First-principles data

According to r2SCAN ΔSCF, an O atom (neighbours Zn at 1.95 Å (which has 3 O), Zn at 2.07 Å (4 O), In at 2.16 Å (5 O), In at 2.20 Å (5 O); 2.7 Å from the defect) at an O vacancy holding two H (charge 0; as two H on metals; the missing O was bonded to 1 In, 1 Ga and 2 Zn; nearest metals Ga at 1.8 Å, Zn at 2.0 Å, In at 2.2 Å, Zn at 2.3 Å and In at 3.6 Å) in melt-quenched amorphous InGaZnO$_{4}$ (quench rate 270 K/ps) (remark: not checked against measurements; a learned potential made the glass) has an O 1s core-level binding energy shift relative to the O average in the defect-free film of -0.18 eV.